DFT results

When K2BaPtSe5 (P21/m) (no spin) is calculated with r²SCAN+rVV10, the volume is 28.3 Å³ per atom.
When Be₂(BO₃)Br (R32, No. 155) is calculated with r²SCAN+rVV10, the formation energy is -2.51 eV per atom.